{"compound": "orthorhombic Cs2Pt3Se4", "space_group": "Fmmm", "method": "BEEF-vdW", "mean atomic volume [Å³ per atom]": 31.7}
{"compound": "rhombohedral Bi4SeTe5", "space_group": "R-3m", "system": "uniaxial strain ε = +1.6% along [1-100]", "method": "rVV10", "mean atomic volume [Å³ per atom]": 35.2}
{"compound": "orthorhombic Ni2Te", "space_group": "Cmcm", "method": "r2SCAN+rVV10", "mean atomic volume [Å³ per atom]": 17.3}
{"compound": "cubic Sr6ZrO8", "space_group": "Fm-3m", "system": "uniaxial strain ε = +3% along [111]", "method": "vdW-DF3-opt2", "mean atomic volume [Å³ per atom]": 17.5}
{"compound": "Cu2Si", "space_group": "R-3m", "method": "PBEsol", "mean atomic volume [Å³ per atom]": 12.7}
{"compound": "rhombohedral Mg7Se3Te4", "space_group": "R3m", "method": "PET-MAD-S 1.6 (machine-learned potential)", "mean atomic volume [Å³ per atom]": 30.4}
{"compound": "cubic Au7Ge", "space_group": "Fm-3m", "method": "HSE06", "mean atomic volume [Å³ per atom]": 17.7}
{"compound": "tetragonal Zn5S4Te", "space_group": "I-4m2", "method": "PBEsol", "mean atomic volume [Å³ per atom]": 20.8}
{"compound": "orthorhombic Sc4AlN5", "space_group": "Immm", "method": "LDA", "mean atomic volume [Å³ per atom]": 10.4}
{"compound": "tetragonal HgZn4SSe4", "space_group": "I-4m2", "method": "PBEsol", "mean atomic volume [Å³ per atom]": 22.9}
{"compound": "trigonal Ca2LaO3", "space_group": "P-3m1", "method": "PBEsol", "mean atomic volume [Å³ per atom]": 14.5}
{"compound": "InAl4Sb5", "space_group": "I-4", "method": "MACE-MPA-0 (machine-learned potential)", "mean atomic volume [Å³ per atom]": 31.0}
{"compound": "orthorhombic Cs3H2F", "space_group": "Immm", "system": "at a pressure of 1.5 GPa", "method": "r2SCAN", "mean atomic volume [Å³ per atom]": 27.6}
{"compound": "Hg7Se5Te2", "space_group": "R-3m", "method": "PBEsol", "mean atomic volume [Å³ per atom]": 24.0}
{"compound": "tetragonal Au3Hg2", "space_group": "I4/mmm", "method": "HSE06", "mean atomic volume [Å³ per atom]": 19.1}
{"compound": "trigonal In2B6N5P3", "space_group": "P3m1", "method": "r2SCAN", "mean atomic volume [Å³ per atom]": 10.5}